pristine β-Si$_{3}$N$_{4}$(10$\bar{1}$0), surface N atom (bonded to 4 Si; 1.9 Å below the adsorbate-free surface's top heavy atom; one of 2 alike) beside reacted InMe3 (split into CH3In (on N) and 2 × CH3 (on Si)), areal coverage of 0.76 per square nanometer
functional: r2SCAN ΔSCF on r2SCAN+rVV10 geometries
remark: its lab check passed, but had no case like this; other products may be lower
core-level N 1s binding energy (from the vacuum level of the adsorbate-free surface, calibrated to one measured line): 403.88 eV
core-level N 1s binding-energy shift (relative to the substrate's own line): 0.37 eV
initial-state part of the N 1s shift (relative to the substrate's own line): 0.81 eV
final-state (screening) part of the N 1s shift (relative to the substrate's own line): -0.44 eV

hydroxylated monoclinic HfO2(-111), with 2.3 terminal OH and 2.3 bridging OH per nm², N atom (bonded to H and 2 C, and to Hf of the surface; donating an H bond to O) of intact adsorbed HNEtMe, coverage 0.76 per nm²
functional: HSE06 ΔSCF on r2SCAN+rVV10 geometries
remark: its lab check passed, but had no case like this
core-level N 1s binding energy (from the vacuum level of the adsorbate-free surface, calibrated to one measured line): 404.42 eV